| Crystal | System | Method | Remark | Log10 of the net rate per site in s⁻¹, ignoring competing reactions (150 °C) | Log10 of the net rate per site in s⁻¹, ignoring competing reactions (250 °C) | Log10 of the net rate per site in s⁻¹, ignoring competing reactions (350 °C) | Log10 of the net rate per site in s⁻¹, ignoring competing reactions (450 °C) |
|---|---|---|---|---|---|---|---|
| amorphous HfO2 with 6.7 OH per nm² | reaction C8H11O3Si* + H* → C8H12O3Si at a full inhibitor layer of trimethoxy(phenyl)silane (bound by SiPh(OMe)3 + H* → SiC8H11O2* + CH4O; 2.5 per nm²), 1.19 nm² cell | transition-state theory on optB88-vdW//r²SCAN+rVV10 | r2SCAN+rVV10 missed its lab check on layers' densities and losses; an unconfirmed saddle; one patch of a glass that a learned potential made; the loss may only thin the layer; with estimated vibrations | -5.2 | 0.0 | 3.4 | 5.2 |